With r2SCAN meta-GGA, we obtain for Co as a dilute alloying solute in ε-tetramanganese nitride (remark: it replaces Mn; with a chemical potential of -0.04 eV for the replaced atom) a dissolution energy from the elemental solute of -0.46 eV.

With r2SCAN meta-GGA, we obtain for the (010) face of rubidium erbium copper sulfide RbEr2Cu3S5 [No. 63] (RbS2 termination above 2 Cu) (remark: 4f levels left out) an energy of filled surface states above the top of the valence band of 0.23 eV and a tensile surface stress τ averaged over in-plane directions of -0.5 N/m.

With r2SCAN meta-GGA, we obtain for Mo2SbS2(10-1) surface [No. 11] (Sb termination above S) a surface relaxation Δz of the outer Sb atoms (relative to the slab center, outward positive) of 0.14 angstrom.

Calculations on H_i in alpha-diarsenic tritelluride with r²SCAN+rVV10 with HSE06 band edges yield a (+1/-1) charge transition level above the VBM of 0.39 eV and a (+1/-1) charge transition level below the CBM of 0.37 eV.

Calculations on F_O in wurtzite beryllium monoxide (under the most favorable growth conditions for the defect) with r²SCAN with HSE06 band edges (remark: further charges may be stable) yield a formation energy for EF in the middle of the band gap of 0.69 eV.

Calculations on S_O–K_i in low quartz (silicon(IV) oxide) with HSE06 hybrid DFT (remark: S_O–K_i(+2) is lower with its parts further apart) yield an E_bind (energy released on pairing) for S_O^+1 + K_i^+1 → (S_O-K_i)^+2 of -0.99 eV.

With r²SCAN+rVV10 with HSE06 band edges, we obtain for C vacancy in C22H12N4 [P-1] (site 2i at 0.04 0.71 0.53, in equilibrium with the phases into which the crystal would decompose) a formation energy at the VBM for charge state +1 of 0.57 eV and a formation energy at the VBM for charge state 0 of 0.32 eV.

With r2SCAN meta-GGA, we obtain for the (001) face of Sc2IrPt intermetallic [No. 123] (half a plane of Pt termination above Sc) a work function Φ of 4.4 eV.

Calculations on Si as a dilute alloying solute in chalcopyrite cadmium tin diarsenide [No. 122] with r²SCAN+rVV10 (remark: it replaces Sn) yield a solution enthalpy at the solid solubility limit of 0.14 eV and a ΔV on adding the solute of -17.9 Å³ per solute atom.

Calculations on V_Cu^0 in CsCl-type PdCu (μ_Cu at the Cu-rich limit) with r2SCAN meta-GGA yield an energy of formation of 1.4 eV.

With PBE0, we obtain for Mg_Si–O_N in β-trisilicon tetranitride (remark: the host may rearrange around Mg_Si–O_N(-3)) a (-1/-3) charge transition level above the VBM of 5.90 eV.

With r2SCAN meta-GGA, we obtain for Te as a dilute alloying solute in titanium vanadium nitride Ti7VN8 [No. 225] (remark: it replaces Ti) a solution enthalpy at the solid solubility limit of 7.12 eV and a ΔV on adding the solute of 9.6 Å³ per solute atom.

With r²SCAN+rVV10, we obtain for a random alloy of Ba0.5Sr0.5S3 [P-421m] a mean nearest-neighbor Ba–S bond distance of 3.33 angstrom and a mean nearest-neighbor Sr–S bond distance of 3.28 angstrom.

With r²SCAN with HSE06 band edges, we obtain for Mg_Ge in ilmenite-type magnesium metagermanate (remark: further charges may be stable) an emission FWHM at 300 K for electron capture in charge state -1 of 0.72 eV.

Calculations on CuV2O6 (copper(II) metavanadate) [No. 2] with r2SCAN meta-GGA yield a μ_0M_s of 0.11 T.

Calculations on the (210) face of strontium gallium aluminum telluride SrGaAlTe4 [No. 125] (Te termination above Sr (out of SrGaAl), Te, Te, GaAl (out of SrGaAl) and Te, from the bulk band edges) with r²SCAN+rVV10 yield a valence band maximum below the vacuum level of 4.6 eV.